- rutile SnO2 in P42/mnm, Co on Sn's site, net spin 2 μB at charge +1 and 1 μB at charge 0: DFT-HSE06 (remark: the spin is unsure; such values missed their lab check) Franck–Condon shift dFC in charge state +1, from the geometry of charge state 0 0.54 eV, electron–phonon coupling strength (Huang–Rhys factor) in charge state +1, from the geometry of charge state 0 11, effective phonon energy ħΩ in charge state +1, along the +1/0 configuration coordinate 35 meV, Franck–Condon shift dFC in charge state 0, from the geometry of charge state +1 0.57 eV, electron–phonon coupling strength (Huang–Rhys factor) in charge state 0, from the geometry of charge state +1 11, effective phonon energy ħΩ in charge state 0, along the +1/0 configuration coordinate 37 meV
- cubic diamond (C), complex formed by H in an interstitial position and a substitutional B dopant, net magnetization 1 μB (q = -1), 0 μB (q = -2): HISS (remark: the pair isn't bound at some charges; such values missed their lab check) Franck–Condon shift dFC in charge state -1, from the geometry of charge state -2 0.18 eV, electron–phonon coupling strength (Huang–Rhys factor) in charge state -1, from the geometry of charge state -2 1.5, effective phonon energy ħΩ in charge state -1, along the -1/-2 configuration coordinate 123 meV, Franck–Condon shift dFC in charge state -2, from the geometry of charge state -1 0.20 eV, electron–phonon coupling strength (Huang–Rhys factor) in charge state -2, from the geometry of charge state -1 1.8, effective phonon energy ħΩ in charge state -2, along the -1/-2 configuration coordinate 113 meV
- wurtzite AlN in P63mc, K on Al's site, net spin 1 μB at charge -1 and 0 μB at charge -2: DFT-HSE06 (remark: such values missed their lab check) Franck–Condon shift dFC in charge state -1, from the geometry of charge state -2 0.75 eV, electron–phonon coupling strength (Huang–Rhys factor) in charge state -1, from the geometry of charge state -2 16, effective phonon energy ħΩ in charge state -1, along the -1/-2 configuration coordinate 39 meV, Franck–Condon shift dFC in charge state -2, from the geometry of charge state -1 0.90 eV, electron–phonon coupling strength (Huang–Rhys factor) in charge state -2, from the geometry of charge state -1 18, effective phonon energy ħΩ in charge state -2, along the -1/-2 configuration coordinate 42 meV
- diamond-cubic Ge in Fd-3m, Al on Ge's site next to S on Ge's site, net spin 1 μB at charge 0 and 0 μB at charge -1: HISS (remark: it has rearranged away from the named sites; such values missed their lab check) Franck–Condon shift dFC in charge state 0, from the geometry of charge state -1 0.63 eV, Franck–Condon shift dFC in charge state -1, from the geometry of charge state 0 0.32 eV
- 4H-SiC in P63mc, hexagonal, Al substitutional on C, at a cubic (k) C lattice site, total spin moment 2 μB in the +3 charge state and 1 μB in the +2 charge state: DFT-r2SCAN (remark: the spin is unsure; the same atoms are lower as another defect; such values missed their lab check) Franck–Condon shift dFC in charge state +3, from the geometry of charge state +2 0.40 eV, electron–phonon coupling strength (Huang–Rhys factor) in charge state +3, from the geometry of charge state +2 7.5, effective phonon energy ħΩ in charge state +3, along the +3/+2 configuration coordinate 46 meV, Franck–Condon shift dFC in charge state +2, from the geometry of charge state +3 0.43 eV, electron–phonon coupling strength (Huang–Rhys factor) in charge state +2, from the geometry of charge state +3 7.6, effective phonon energy ħΩ in charge state +2, along the +3/+2 configuration coordinate 49 meV
- diamond cubic Si in Fd-3m, Sb on Si's site next to interstitial C, net spin 0 μB at charge +1 and 1 μB at charge 0: DFT-r2SCAN (remark: such values missed their lab check) Franck–Condon shift dFC in charge state +1, from the geometry of charge state 0 0.16 eV, electron–phonon coupling strength (Huang–Rhys factor) in charge state +1, from the geometry of charge state 0 8.1, effective phonon energy ħΩ in charge state +1, along the +1/0 configuration coordinate 19 meV, Franck–Condon shift dFC in charge state 0, from the geometry of charge state +1 0.10 eV, electron–phonon coupling strength (Huang–Rhys factor) in charge state 0, from the geometry of charge state +1 5.2, effective phonon energy ħΩ in charge state 0, along the +1/0 configuration coordinate 19 meV
- monoclinic HfO2 in P21/c, monoclinic, complex formed by an O vacancy defect and a Sc substitutional on Hf, O site with 3 Hf ligands, mean bond length 2.08 Å, net spin moment 1 μB when the charge is +2 and 0 μB when it is +1: DD-r2SCAN (remark: from an extrapolated curve; such values missed their lab check) Franck–Condon shift dFC in charge state +2, from the geometry of charge state +1 1.19 eV, electron–phonon coupling strength (Huang–Rhys factor) in charge state +2, from the geometry of charge state +1 35
- monoclinic ZrO2 in P21/c, Ag on Zr's site, net spin 1 μB at charge +2 and 0 μB at charge +1, in a metastable form at charge +1: HISS (remark: the same atoms are lower as another defect; such values missed their lab check) Franck–Condon shift dFC in charge state +2, from the geometry of charge state +1 1.25 eV, electron–phonon coupling strength (Huang–Rhys factor) in charge state +2, from the geometry of charge state +1 31, effective phonon energy ħΩ in charge state +2, along the +2/+1 configuration coordinate 36 meV, Franck–Condon shift dFC in charge state +1, from the geometry of charge state +2 1.33 eV, electron–phonon coupling strength (Huang–Rhys factor) in charge state +1, from the geometry of charge state +2 30, effective phonon energy ħΩ in charge state +1, along the +2/+1 configuration coordinate 39 meV
- α-Al2O3, C substitutional on O, M_tot = 1 μ_B at q = -1, M_tot = 0 μ_B at q = -2, metastable state at q = -2: DFT-r2SCAN (remark: such values missed their lab check) Franck–Condon shift dFC in charge state -1, from the geometry of charge state -2 1.31 eV, electron–phonon coupling strength (Huang–Rhys factor) in charge state -1, from the geometry of charge state -2 17, effective phonon energy ħΩ in charge state -1, along the -1/-2 configuration coordinate 69 meV, Franck–Condon shift dFC in charge state -2, from the geometry of charge state -1 1.30 eV, electron–phonon coupling strength (Huang–Rhys factor) in charge state -2, from the geometry of charge state -1 17, effective phonon energy ħΩ in charge state -2, along the -1/-2 configuration coordinate 68 meV
- α-quartz GeO2 in P3121, interstitial H, net spin 1 μB at charge 0 and 0 μB at charge -1: DD-r2SCAN (remark: one charge is never the lowest (negative U); such values missed their lab check) Franck–Condon shift dFC in charge state 0, from the geometry of charge state -1 2.98 eV, Franck–Condon shift dFC in charge state -1, from the geometry of charge state 0 2.00 eV
- monoclinic Ga2O3, complex formed by interstitial O and H in an interstitial position, M_tot = 1 μ_B at q = 0, M_tot = 0 μ_B at q = -1, metastable state at q = 0: DD-r2SCAN (remark: one charge is never the lowest (negative U); such values missed their lab check) Franck–Condon shift dFC in charge state 0, from the geometry of charge state -1 1.67 eV, electron–phonon coupling strength (Huang–Rhys factor) in charge state 0, from the geometry of charge state -1 59, effective phonon energy ħΩ in charge state 0, along the 0/-1 configuration coordinate 25 meV, Franck–Condon shift dFC in charge state -1, from the geometry of charge state 0 2.54 eV, electron–phonon coupling strength (Huang–Rhys factor) in charge state -1, from the geometry of charge state 0 64, effective phonon energy ħΩ in charge state -1, along the 0/-1 configuration coordinate 37 meV
- InGaZnO4 in P2/m, Sn on In's site next to interstitial O, with its cations ordered, on the In site with 6 O neighbours at a mean 2.19 Å, net spin 1 μB at charge 0 and 0 μB at charge -1: DFT-HSE06 (remark: one charge is never the lowest (negative U); it has rearranged away from the named sites; the pair isn't bound at some charges; such values missed their lab check) Franck–Condon shift dFC in charge state 0, from the geometry of charge state -1 1.13 eV, Franck–Condon shift dFC in charge state -1, from the geometry of charge state 0 1.98 eV
- BN in F-43m, cubic, N antisite on the B site, M_tot = 1 μ_B at q = -1, M_tot = 0 μ_B at q = -2, metastable state at q = -2: DFT-r2SCAN (remark: such values missed their lab check) Franck–Condon shift dFC in charge state -1, from the geometry of charge state -2 0.72 eV, electron–phonon coupling strength (Huang–Rhys factor) in charge state -1, from the geometry of charge state -2 7.5, effective phonon energy ħΩ in charge state -1, along the -1/-2 configuration coordinate 86 meV, Franck–Condon shift dFC in charge state -2, from the geometry of charge state -1 0.80 eV, electron–phonon coupling strength (Huang–Rhys factor) in charge state -2, from the geometry of charge state -1 8.1, effective phonon energy ħΩ in charge state -2, along the -1/-2 configuration coordinate 91 meV
- beta-Si3N4, Tc substitutional on Si, net magnetization 2 μB (q = -5), 1 μB (q = -6): HISS (remark: an unsure charge correction; such values missed their lab check) Franck–Condon shift dFC in charge state -5, from the geometry of charge state -6 0.79 eV, electron–phonon coupling strength (Huang–Rhys factor) in charge state -5, from the geometry of charge state -6 13, effective phonon energy ħΩ in charge state -5, along the -5/-6 configuration coordinate 53 meV, Franck–Condon shift dFC in charge state -6, from the geometry of charge state -5 0.80 eV, electron–phonon coupling strength (Huang–Rhys factor) in charge state -6, from the geometry of charge state -5 12, effective phonon energy ħΩ in charge state -6, along the -5/-6 configuration coordinate 55 meV
- cubic In2O3, C substitutional on O, net magnetization 0 μB (q = +6), 1 μB (q = +5): DFT-HSE06 (remark: it has rearranged away from the named sites; one charge is never the lowest (negative U); an unsure charge correction; from an extrapolated curve; such values missed their lab check) Franck–Condon shift dFC in charge state +5, from the geometry of charge state +6 0.48 eV, electron–phonon coupling strength (Huang–Rhys factor) in charge state +5, from the geometry of charge state +6 23
- ZrHfO4 in Pc, monoclinic, C substitutional on O, at an O site coordinated by 1 Hf and 2 Zr (mean distance 2.11 Å), magnetic moment 0 μB in charge state 0 and 1 μB in charge state -1, metastable configuration in charge state -1: DFT-r2SCAN (remark: one charge is never the lowest (negative U); a lower electronic state was found; from an extrapolated curve; such values missed their lab check) Franck–Condon shift dFC in charge state -1, from the geometry of charge state 0 3.00 eV
- rutile TiO2 in P42/mnm, Co on Ti's site, net spin 1 μB at charge 0 and 2 μB at charge -1, in a metastable form at charge -1: DFT-HSE06 (remark: the same atoms are lower as another defect; a lower electronic state was found; depends on the cell's size; such values missed their lab check) Franck–Condon shift dFC in charge state 0, from the geometry of charge state -1 1.03 eV, electron–phonon coupling strength (Huang–Rhys factor) in charge state 0, from the geometry of charge state -1 35, effective phonon energy ħΩ in charge state 0, along the 0/-1 configuration coordinate 24 meV, Franck–Condon shift dFC in charge state -1, from the geometry of charge state 0 1.17 eV, electron–phonon coupling strength (Huang–Rhys factor) in charge state -1, from the geometry of charge state 0 37, effective phonon energy ħΩ in charge state -1, along the 0/-1 configuration coordinate 27 meV
- A-La2O3, Co substitutional on La, net magnetization 5 μB (q = +1), 4 μB (q = 0): HISS (remark: such values missed their lab check) Franck–Condon shift dFC in charge state +1, from the geometry of charge state 0 1.14 eV, electron–phonon coupling strength (Huang–Rhys factor) in charge state +1, from the geometry of charge state 0 28, effective phonon energy ħΩ in charge state +1, along the +1/0 configuration coordinate 35 meV, Franck–Condon shift dFC in charge state 0, from the geometry of charge state +1 1.20 eV, electron–phonon coupling strength (Huang–Rhys factor) in charge state 0, from the geometry of charge state +1 31, effective phonon energy ħΩ in charge state 0, along the +1/0 configuration coordinate 34 meV
- alpha-quartz SiO2 in P3221, N on O's site next to interstitial Li, net spin 1 μB at charge -1 and 0 μB at charge -2, in a metastable form at charge -2: DFT-r2SCAN (remark: one charge is never the lowest (negative U); the pair isn't bound at some charges; from an extrapolated curve; such values missed their lab check) Franck–Condon shift dFC in charge state -2, from the geometry of charge state -1 2.11 eV
- tetragonal TiSrO3, Ni substitutional on Ti, net magnetization 1 μB (q = -1), 2 μB (q = -2): DFT-HSE06 (remark: one charge is never the lowest (negative U); a lower electronic state was found; depends on the cell's size; may include a distortion of the host itself; such values missed their lab check) Franck–Condon shift dFC in charge state -1, from the geometry of charge state -2 1.10 eV, electron–phonon coupling strength (Huang–Rhys factor) in charge state -1, from the geometry of charge state -2 24, effective phonon energy ħΩ in charge state -1, along the -1/-2 configuration coordinate 38 meV, Franck–Condon shift dFC in charge state -2, from the geometry of charge state -1 1.28 eV, electron–phonon coupling strength (Huang–Rhys factor) in charge state -2, from the geometry of charge state -1 26, effective phonon energy ħΩ in charge state -2, along the -1/-2 configuration coordinate 42 meV
- GaSb-I, vanadium substitutional on Ga, net magnetization 2 μB (q = 0), 3 μB (q = -1): HISS (remark: such values missed their lab check) Franck–Condon shift dFC in charge state 0, from the geometry of charge state -1 0.13 eV, electron–phonon coupling strength (Huang–Rhys factor) in charge state 0, from the geometry of charge state -1 13, effective phonon energy ħΩ in charge state 0, along the 0/-1 configuration coordinate 10 meV, Franck–Condon shift dFC in charge state -1, from the geometry of charge state 0 0.13 eV, electron–phonon coupling strength (Huang–Rhys factor) in charge state -1, from the geometry of charge state 0 12, effective phonon energy ħΩ in charge state -1, along the 0/-1 configuration coordinate 10 meV
- cubic Y2O3, Cu substitutional on Y, Y site with 6 O ligands, mean bond length 2.28 Å, net spin moment 2 μB when the charge is +2 and 1 μB when it is +1: DFT-r2SCAN (remark: the same atoms are lower as another defect; the spin is unsure; one charge would lose its carrier to a band; from an extrapolated curve; such values missed their lab check) Franck–Condon shift dFC in charge state +2, from the geometry of charge state +1 0.62 eV, electron–phonon coupling strength (Huang–Rhys factor) in charge state +2, from the geometry of charge state +1 18
- HfSiO4 in I41/amd, Si on Hf's site, net spin 1 μB at charge -1 and 0 μB at charge -2: DFT-r2SCAN (remark: such values missed their lab check) Franck–Condon shift dFC in charge state -1, from the geometry of charge state -2 1.52 eV, electron–phonon coupling strength (Huang–Rhys factor) in charge state -1, from the geometry of charge state -2 28, effective phonon energy ħΩ in charge state -1, along the -1/-2 configuration coordinate 48 meV, Franck–Condon shift dFC in charge state -2, from the geometry of charge state -1 1.38 eV, electron–phonon coupling strength (Huang–Rhys factor) in charge state -2, from the geometry of charge state -1 31, effective phonon energy ħΩ in charge state -2, along the -1/-2 configuration coordinate 38 meV
- 3C-GaP, Mo substitutional on Ga, net magnetization 1 μB (q = 0), 0 μB (q = -1): HISS (remark: such values missed their lab check) Franck–Condon shift dFC in charge state 0, from the geometry of charge state -1 0.09 eV, electron–phonon coupling strength (Huang–Rhys factor) in charge state 0, from the geometry of charge state -1 3.2, effective phonon energy ħΩ in charge state 0, along the 0/-1 configuration coordinate 25 meV, Franck–Condon shift dFC in charge state -1, from the geometry of charge state 0 0.09 eV, electron–phonon coupling strength (Huang–Rhys factor) in charge state -1, from the geometry of charge state 0 3.1, effective phonon energy ħΩ in charge state -1, along the 0/-1 configuration coordinate 25 meV
- cuprite (Cu2O), Cl substitutional on O, M_tot = 1 μ_B at q = 0, M_tot = 0 μ_B at q = -1, metastable state at q = 0: DFT-r2SCAN (remark: it has rearranged away from the named sites; one charge is never the lowest (negative U); such values missed their lab check) Franck–Condon shift dFC in charge state 0, from the geometry of charge state -1 0.10 eV, electron–phonon coupling strength (Huang–Rhys factor) in charge state 0, from the geometry of charge state -1 11, effective phonon energy ħΩ in charge state 0, along the 0/-1 configuration coordinate 6 meV, Franck–Condon shift dFC in charge state -1, from the geometry of charge state 0 0.09 eV, electron–phonon coupling strength (Huang–Rhys factor) in charge state -1, from the geometry of charge state 0 12, effective phonon energy ħΩ in charge state -1, along the 0/-1 configuration coordinate 5 meV
- rock-salt MgO, Nb substitutional on Mg, net magnetization 2 μB (q = +1), 3 μB (q = 0): DFT-r2SCAN (remark: such values missed their lab check) Franck–Condon shift dFC in charge state +1, from the geometry of charge state 0 1.19 eV, electron–phonon coupling strength (Huang–Rhys factor) in charge state +1, from the geometry of charge state 0 15, effective phonon energy ħΩ in charge state +1, along the +1/0 configuration coordinate 78 meV, Franck–Condon shift dFC in charge state 0, from the geometry of charge state +1 1.23 eV, electron–phonon coupling strength (Huang–Rhys factor) in charge state 0, from the geometry of charge state +1 15, effective phonon energy ħΩ in charge state 0, along the +1/0 configuration coordinate 77 meV
- wurtzite BeO, F substitutional on O, net magnetization 0 μB (q = +1), 1 μB (q = 0): DD-r2SCAN (remark: one charge is never the lowest (negative U); such values missed their lab check) Franck–Condon shift dFC in charge state +1, from the geometry of charge state 0 2.89 eV, electron–phonon coupling strength (Huang–Rhys factor) in charge state +1, from the geometry of charge state 0 49, effective phonon energy ħΩ in charge state +1, along the +1/0 configuration coordinate 55 meV, effective phonon energy ħΩ in charge state 0, along the +1/0 configuration coordinate 55 meV, free-to-bound emission linewidth at 0 K (hole capture in charge state 0) 0.97 eV
- cubic GaAs, complex formed by an As vacancy defect and a Ga antisite on the As site, M_tot = 0 μ_B at q = +1, M_tot = 1 μ_B at q = 0, metastable state at q = 0: DD-r2SCAN (remark: such values missed their lab check) Franck–Condon shift dFC in charge state +1, from the geometry of charge state 0 0.29 eV, electron–phonon coupling strength (Huang–Rhys factor) in charge state +1, from the geometry of charge state 0 29, effective phonon energy ħΩ in charge state +1, along the +1/0 configuration coordinate 10 meV, Franck–Condon shift dFC in charge state 0, from the geometry of charge state +1 0.74 eV, electron–phonon coupling strength (Huang–Rhys factor) in charge state 0, from the geometry of charge state +1 44, effective phonon energy ħΩ in charge state 0, along the +1/0 configuration coordinate 17 meV